Computed values

Formula & Case & Theory & Remark & Stable charge across the gap of 4H-SiC [e] \\
\hline
Si dangling bond (backed by two C and one N) with added SH near the interface of nitrided SiO2 on 4H-SiC(11-20) & site 0.7 Å into 4H-SiC from slab interface 1 & r²SCAN & one site in one model; shallow levels aren't counted; a lower structure may be missing; its depth differs with its charge & 0.00 \\